DFT results

We ran PBEsol on HSE06 geometries on a tungsten atom occupying a gallium lattice site in monoclinic ZnGaInO4 in P2/m, monoclinic (Ga and Zn ordered in rows, charge +2, spin 1/2, about Cs symmetry, nucleus: Ga with 4 O at 1.87 to 1.92 Å, 3.26 Å from the atom with the most spin) (remark: sensitive to the k-mesh) and found that its quadrupole coupling eQVzz/h of ⁶⁹Ga is -10.8 MHz and its net spin on the atom (in its Voronoi cell) is 0.027 electrons.